DFT results

Y4HfIn5 in P4/mmm | r2SCAN (remark: elastically unstable) | theoretical density 7.22 g/cm³